First-principles data

Calculations on rhombohedral Mn₂O₃ (R-3) (-3% biaxial strain in the (0001) plane, other dimensions held) with GGA-PBEsol yield a calculated energy band gap of 0.0 eV. In experiments on unstrained Mn2O3 (ζ, perovskite, P-1), the band gap is 0.45 eV (direct).
With r²SCAN, we obtain for monoclinic Y₂Mg₃Si₂ (C2/m) a mass density of 3.298 g/cc, an average nearest-neighbor distance of 2.715 Å, a length of lattice vector a of 10.52 Å, a cell length b of 4.235 Å, a c-axis length of 7.008 Å and a lattice parameter β (conventional cell) of 98.01 °.
With PET-OMat-S (machine-learned potential), we obtain for monoclinic Pt₃PdGe₄ (Pm) an incompressibility of 137 GPa.
With PET-MAD-S 1.6 (machine-learned potential), we obtain for orthorhombic CaAg₄P₂ (Cmmm) a Hill shear modulus of 23.87 GPa, an isotropic Young's modulus in the Voigt–Reuss–Hill (VRH) scheme of 64.89 GPa, a ν_H of 0.359, an isotropic aggregate V_P of 3.984 km/s, a transverse acoustic velocity v_T in polycrystalline form of 1.868 km/s and a Θ_D (elastic) of 236.7 K.
With HISS, we obtain for triclinic Ba₂Cu₂Cd₂Te₅ (P1) (remark: doubtful: it includes the strain energy of another functional's geometry) a total energy with respect to the C2/m-ordered phase of 42.95 meV atom⁻¹.
With SOGGA, we obtain for orthorhombic Fe₃Co₃Pt₂ (Pmm2) a net spin moment of 1.7 Bohr magnetons per atom.
Calculations on tetragonal Ba₂Cu₂AsSbF₂ (P4mm) with OFR2 yield a density of states within about 0.2 eV of the Fermi energy of 0.367 states/eV per atom.
Calculations on trigonal MgCd₃STe₃ (P3m1) with GGA-PBEsol yield a hole effective mass m_h* harmonically averaged over directions of 0.227 m₀.